Si2ON2 in Cmc21, Ru on Si's site by r²SCAN -> d_min(Ru–O), q = +1 1.81 Å, Ru off-site displacement, q = +1 0.18 Å, d_min(Ru–O), q = 0 1.84 Å, Ru off-site displacement, q = 0 0.25 Å, d_min(Ru–O), q = -1 1.95 Å, Ru off-site displacement, q = -1 0.35 Å
gaseous Ti(NH2)2(NMe2)2, name: diamidobis(dimethylamido)titanium by ωB97X-D3(BJ) -> Hirshfeld charge on Ti 0.53 e, Hirshfeld charge per amido ligand -0.16 e, least positive Hirshfeld partial charge on a dimethylamido (NMe2) ligand -0.10 e, most positive Hirshfeld fragment charge of a dimethylamido (NMe2) ligand -0.09 e
Al(110) + 6.7 H/nm² (adsorbed on the bare surface), in-plane supercell area: 0.90 nm2 by r²SCAN+rVV10 (remark: a rebuilt layer, which a real surface needn't reach) -> back-bond scission count per cell 6
amorphous InZnO_x (In/Zn = 1/1), In atom (bonded to 6 O; 3.43 Å from the defect) at interstitial H (charge -1; as a hydroxyl; nearest metals In at 2.7 Å, In at 2.7 Å, In at 2.9 Å, In at 3.1 Å and Zn at 3.1 Å) by r²SCAN (remark: such values missed their lab check, which had only other elements; a learned potential made the glass; it may ionize in a larger cell; metals trap two of the electrons, and in HSE06 such forms are almost never as stable as charge +1; includes a lasting rearrangement of the glass) -> indium-115 quadrupolar coupling C_Q 151 MHz, EFG tensor asymmetry 0.83
reaction 1/3 [MoF5]3(g) + 5 HCOOH(g) → Mo(s) + 5 CO2(g) + 5/2 H2(g) + 5 HF(g) by RPBE//rev-vdW-DF2 (remark: this method missed its lab check, putting depositions too far uphill) -> reaction energy (electronic) 0.48 eV, Gibbs reaction energy at 200 °C, all gases at 1 bar each -4.39 eV, Gibbs reaction energy at 300 °C, all gases at 1 bar each -5.26 eV, Gibbs reaction energy at 400 °C, all gases at 1 bar each -6.14 eV
gaseous TiCp(OMe)3, name: (cyclopentadienyl)trimethoxotitanium by binary-encounter-Bethe (BEB) theory on Hartree-Fock orbitals with an ωB97M-V threshold (remark: not checked against measurements; Hartree-Fock's electronic state may differ from DFT's) -> electron-impact TICS at 10 eV 0.290 Å², electron-impact TICS at 12 eV 1.02 Å², electron-impact TICS at 15 eV 2.99 Å², electron-impact TICS at 20 eV 7.90 Å², electron-impact TICS at 30 eV 16.1 Å², electron-impact TICS at 50 eV 23.7 Å²
Si(100)-(2×1), with one F on each dimer atom, etch step (*Si)2(*SiF)Si• + SF6(g) → (*Si)2(*SiF)SiF + SF5(g) (the dangling bond taking F from SF6), 1.18 nm² cell by HSE06-D3(BJ)//r²SCAN+rVV10 with a ωB97M-V cluster correction (remark: r2SCAN+rVV10 missed its lab check on barriers; semilocal DFT tends to lower or remove radicals' barriers) -> ΔE‡ relative to the adsorbed state 0.82 eV, TS energy relative to separated reactants 0.60 eV, largest cumulative energy rise from any state to a later one on the reaction and desorption pathway 0.82 eV
bare TiN(100) surface relative to an amorphous Si3N4 surface with NH2 and NH densities of 4.3 and 4.3 nm⁻², initial uptake of tricarbonyl(trimethylenemethane)ruthenium after the inhibitor pyridine (100 Pa; a layer with a one-molecule gap in each cell wherever it stays), precursor pressure at the surface 10 Pa by transition-state theory on optB88-vdW//r²SCAN+rVV10 (no better than guessing on published processes) (remark: r2SCAN+rVV10 missed its lab check on sticking probabilities; first steps on ideal surfaces, not a film's selectivity; one patch of a glass that a learned potential made; the limits are for a further step that takes 1 s or no time; the slab has a lower form; this approach missed its lab check on selectivity; uptake on TiN(100) may be too low) -> lower bound on log₁₀(r_TiN(100)/r_Si3N4) at 150 °C -14.2, lower bound on log₁₀(r_TiN(100)/r_Si3N4) at 250 °C -12.9, lower bound on log₁₀(r_TiN(100)/r_Si3N4) at 350 °C -12.9, upper limit of log10 of the uptake rate on TiN(100) over that on Si3N4 at 150 °C -9.3, upper limit of log10 of the uptake rate on TiN(100) over that on Si3N4 at 250 °C -6.5, upper limit of log10 of the uptake rate on TiN(100) over that on Si3N4 at 350 °C -5.8
amorphous GaZnO_x (Ga/Zn = 2/1), Ga atom (bonded to 4 O; to 5 O without the defect; 2.31 Å from the defect) at an O vacancy (charge 0; the missing O was bonded to 3 Ga; nearest metals Ga at 1.4 Å, Ga at 1.6 Å, Ga at 2.3 Å, Zn at 3.2 Å and Ga at 3.3 Å) by r²SCAN (remark: not checked against measurements; a learned potential made the glass; with the core hole its sign may differ) -> initial-state Ga 1s binding energy relative to the average for gallium in the defect-free film 0.33 eV, initial-state ΔBE(Ga 1s) vs. the same atom without the defect 0.35 eV
gas-phase dissociative electron attachment e⁻ + tBuCOOH → (CH3)3CCO2⁻ + H, parent molecule: pivalic acid by r²SCAN-D4//ωB97X-D3(BJ) (remark: not checked against measurements) -> reaction threshold energy from thermochemistry at 0 K 1.22 eV
β-gallium oxide, P_{O}, charge +2, spin 1/2, on the O site with 3 Ga at a mean 1.91 Å, about C1 symmetry, nucleus: Ga with 5 O at 1.92 to 2.09 Å and 1 P at 2.38 Å, 2.38 Å from the atom with the most spin by HSE06 (remark: this charge is never the stable one; the isotropic part lacks core polarization) -> gallium-69 contact hyperfine constant 142 MHz, Ga-69 dipolar hyperfine constant A_dip (A∥ = A_iso + 2A_dip) 13.7 MHz
SiHF3(ads) on Ru(0001) by optB88-vdW//rev-vdW-DF2 (remark: the same calculation in rev-vdW-DF2 missed its lab check on binding energies) -> harmonic-oscillator adsorption free energy at 10 Pa, 200 °C 0.80 eV, harmonic-oscillator adsorption free energy at 10 Pa, 300 °C 1.02 eV, harmonic-oscillator adsorption free energy at 10 Pa, 400 °C 1.22 eV
freestanding MgO thin film with (110) surfaces and 10 cation layers derived from the Fm-3m rocksalt structure, 2×2 slab, coverage of 1 NH3 per 50 Å² on each face by r²SCAN+rVV10 (remark: not checked against measurements) -> specific surface energy (mean of both faces, relative to the crystal and free NH3 at 0 K) 2.05 J m⁻², energy relative to the bulk rock salt (Fm-3m) phase and free NH3 at 0 K 317.8 meV per cation
dissociative (e,2e) ionization of gas-phase BH2(CF3) to CF3⁺ and neutral BH2 by B2GP-PLYP-D3(BJ)//ωB97X-D3(BJ) (remark: not checked against measurements) -> reaction threshold energy from thermochemistry at 0 K 13.38 eV
borophosphosilicate glass with three B and two P to 14 Si (modelled as Si28B6P4O75), reaction Si-O + HF → Si-F + H-O of one molecule with one Si-O bond, at one 1.63 Å bond picked for a low transition state, with the attacked Si bonded to 4 O, and the leaving O to 2 Si at an angle of 126° to the bond by rev-vdW-DF2 on r²SCAN+rVV10 geometries (remark: barely checked against measurements; the glass is a bond-switching model; probably about 0.2 eV too low, to judge by coupled cluster on molecules; the highest of 2 saddles) -> transition-state energy relative to the gas-phase molecule and pristine glass 0.58 eV, E_act with respect to the molecule's most favorable state next to the bond 0.75 eV
the gas-phase dissociation CoBr(CO)2⁻ → Co(CO)2 + Br⁻ by ωB97M-V//ωB97X-D3(BJ) (remark: not checked against measurements; the double hybrid and the other functionals disagree; unsure, as CCSD(T) disagrees; spin-contaminated) -> fragmentation energy at 0 K 1.69 eV
the gas-phase dissociative ionization e⁻ + FeCl(CO)4 → Fe(CO)4 + Cl⁺ + 2 e⁻ by PBE0-D3(BJ)//ωB97X-D3(BJ) (remark: not checked against measurements; a ground state's spin is unsure) -> reaction threshold energy from thermochemistry at 0 K 16.04 eV
acac* → CH3CCHC(CH3)O* + O* reaction on aluminum/scandium-terminated Al3Sc(111), acac: acetylacetonate by r²SCAN+rVV10//rev-vdW-DF2 (remark: the same calculation in rev-vdW-DF2 missed its lab check) -> intrinsic activation energy of the surface step, from the adsorbed reactant 0.28 eV
MoOCl4* → MoCl4* + O* on Mo-precovered, Si-terminated tetragonal MoSi2(112) (19.4 Mo/nm²), periodic surface cell of 1.24 square nanometres by harmonic transition-state theory on rev-vdW-DF2 (remark: this method missed its lab check on clean surfaces' barriers; the barrier may be far too high, as the path may not begin at the reactant's lowest pose; the surface itself rearranges; the layer rearranges into a lower form than its reference; only an estimate, as no saddle converged; may be too fast, as any rise to the separated fragments isn't counted) -> log₁₀ of the surface reaction probability per collision from the gas phase at 300 °C 0.0
BAs in F-43m, Frank partial of interstitial type, Burgers vector 1/3⟨111⟩, line along ⟨110⟩, fault plane (111), core structure: 5/7 ring, with every atom fourfold, dipole array with cores 17 Å apart by r²SCAN (remark: not checked against measurements; the cell has little or no gap, so it may not be converged) -> d_min(B-As) at the As core 1.97 Å, maximum B–As bond length at the As core 2.36 Å, d_min(As-As) at the As core 2.37 Å, largest As–As bond distance at the As core 2.56 Å
titanium carbide in Fm-3m, cleavage along the (111) plane, cleaved between atomic layers 1.25 Å apart, one surface C-terminated and the other Ti-terminated by r²SCAN (remark: not checked against measurements; r2SCAN probably overstates the clean faces' magnetism) -> relaxed work of separation W_sep in the 1×1 surface cell (both surfaces combined) 10.25 J m⁻², unrelaxed work of separation (both surfaces combined) 12.36 J m⁻², σ_max of the rigid traction–separation curve 80.5 GPa, crack opening at the maximum of the traction–separation curve 0.69 Å, unrelaxed work of separation per bond broken 2.09 eV
amorphous TiO2 with 4.1 OH/nm², reaction RuCpEt(CO)2 → Ru(C5H5)Et(CO)* + CO (RuCpEt(CO)2 = dicarbonyl(cyclopentadienyl)(ethyl)ruthenium), 1.46 nm² supercell, gas pressure 10 Pa by transition-state theory on r²SCAN+rVV10 (remark: this method missed its lab check on sticking probabilities; one patch of a glass that a learned potential made; with estimated vibrations) -> log10 of the frequency factor for reaction of the adsorbed molecule in s⁻¹ at 250 °C 12.6, log10 of the rate constant from the adsorbed state in s⁻¹ at 250 °C -7.7
low quartz (silica), (Zr_{Si}–O_{i}) defect complex, q = 0, point group C1 by r²SCAN -> oxygen–oxygen bond distance in the defect centre 1.513 Å, total spin magnetic moment 0 μB
Hf2Pt3 in I4/mmm, r2SCAN structure by LAK (remark: the lattice has imaginary phonons at 295 K in one or more functionals) -> ρλ along the a axis at constant λ 11.5 ×10⁻¹⁶ Ω m², ρ₀λ product along c (constant mean free path approximation) 19.5 ×10⁻¹⁶ Ω m², ρλ (constant λ, from direction-averaged σ) 13.3 ×10⁻¹⁶ Ω m²
amorphous Al2O3 with 7.2 OH/nm², MoO2Cl2 adsorbed on a full inhibitor layer of hexanethiol (bound by HexSH + OH* → C6H13S* + H2O; 4.5 per nm²), 1.11 nm² supercell, gas pressure 10 Pa by transition-state theory on HSE06-D3(BJ)//r²SCAN+rVV10 (remark: not checked against measurements; one patch of a glass that a learned potential made; the slab has a lower form; with estimated vibrations) -> log10 of the equilibrium fractional coverage of the molecular (non-dissociated) precursor state at 400 °C, ignoring its reactions -8.7
a shorted capacitor of tetragonal (P4mm) PbTiO3 (001) between Pt(001) electrodes, 17 cation planes thick, ending in TiO2, fcc Pt strained to fit the film, abrupt single-domain model, with Hf in place of all the outermost cations at its top interface, polarized toward the top interface, planes counted from the interface that the polarization points away from by r²SCAN+rVV10 (remark: not checked against measurements) -> out-of-plane polar cation–anion displacement in cation layer 1 0.33 Å, out-of-plane polar cation–anion displacement in cation layer 2 0.52 Å, out-of-plane polar cation–anion displacement in cation layer 3 0.38 Å, out-of-plane polar cation–anion displacement in cation layer 4 0.54 Å, out-of-plane polar cation–anion displacement in cation layer 5 0.38 Å, out-of-plane polar cation–anion displacement in cation layer 6 0.54 Å
reaction Ti(CH3)2Cp2* → Ti(CH3)2(Cp)* + (Cp)* on Al-terminated Al3Ti(110) by RPBE//rev-vdW-DF2 (remark: this method puts whole depositions too far uphill) -> reaction energy for separately adsorbed reactants and products 0.11 eV
β-Si3N4(0001) surface with 6.0 NH2 and 6.0 NH groups per nm², Cl atom (bonded to Zr) of intact adsorbed ZrCl4, surface coverage 0.67 nm⁻² by r²SCAN+rVV10 -> bonded Cl–Zr distance 2.36 Å, height relative to the topmost heavy atom of the surface before adsorption 4.7 Å
monoclinic (P21/c) ZrO2 with Cr on 6.25% of the cation sites and compensating vacancies on 1.56% of the O sites, stress-free, one quasi-random Zr30Cr2O63 cell by HSE06 on r²SCAN+rVV10 geometries (remark: not checked against measurements) -> theoretical band gap (counting any defect levels) 4.04 eV
non-crystalline SiC hydrogenated to 42 at.% H (cell formula Si40C44H60), one HCl molecule, bottleneck aperture in one simulation box, ringed by 10 Si and 10 C atoms, centered 1.63 Å from the closest atom of the empty glass, 1.46 Å H-to-H closest contact by rev-vdW-DF2 on r²SCAN+rVV10 geometries (remark: not checked against measurements; the glass is a bond-switching model; for the intact gas, which may also react with the glass) -> energy barrier for permeation from the gas phase to the highest saddle point on the most favourable path through the glass 2.14 eV, activation energy for diffusion, from the most stable site to the top of the easiest path through the glass 2.67 eV
pristine NiSi(010) in the Pnma setting, where b is the smallest lattice parameter, reaction aniline → C6H6N* + H* (by C-H scission), 1.13 nm² supercell, gas pressure 10 Pa by transition-state theory on r²SCAN+rVV10 (remark: this method missed its lab check on sticking probabilities; assumes that the H is carried off; the slab has a lower form; with estimated vibrations) -> log10 of the net turnover frequency in s⁻¹ at 150 °C, neglecting competing reactions -1.8, log10 of the net turnover frequency in s⁻¹ at 250 °C, neglecting competing reactions 1.0, log10 of the net turnover frequency in s⁻¹ at 350 °C, neglecting competing reactions 2.9, log10 of the net turnover frequency in s⁻¹ at 450 °C, neglecting competing reactions 3.8
one H atom captured in an O vacancy in a-InGaZnO_x (In:Ga:Zn = 5:1:3) by DD-PBE0 (remark: a learned potential made the glass; not checked against measurements; leaves out levels buried in the valence band; some of its traps are shallow in r2SCAN, and may ionise in a larger cell) -> standard deviation across sites of the occupied Kohn–Sham defect state energy, in the -1 charge state 0.26 eV